Calculated properties

The (010) surface of CaO2 (space group C2/c) (3.5 Å film) was studied in WC, where its electron affinity equals 2.30 eV. In the lab, AlAs (F-43m) shows an electron affinity of 3.5 eV (300 K). The (110) surface of zinc-blende AlAs (space group F-43m) (4.0 Å film) was studied in PBEsol+D3(BJ), where its electron affinity equals 3.75 eV. Within r2SCAN+rVV10, monoclinic SrCF(010) surface (space group No. 12) (6.1 Å thick film) is found to have an electron affinity of 0.80 eV. Within r2SCAN, the (110) surface of Sr2GeN2 (space group Cmce) (9.7 Å film) is found to have an electron affinity of 2.06 eV. A sheet of ScPS4 was studied in BEEF-vdW, where its electron affinity equals 4.78 eV. Within r2SCAN, orthorhombic Mg2ZnO3(100) surface (space group No. 36) (9.8 Å thick film) is found to have an electron affinity of 2.55 eV. As measured, InAs (zincblende, F-43m) has an electron affinity of 4.92 eV (298 K). Within WC, the (001) facet of tetragonal indium(III) arsenide (InAs) (space group No. 136) (10.8 Å thick film) is found to have an electron affinity of 4.64 eV. An ultrathin sheet of tetragonal vanadium oxyphosphate (VPO5) (space group No. 129) (2 monolayers) was studied in rVV10, where its electron affinity equals 6.33 eV.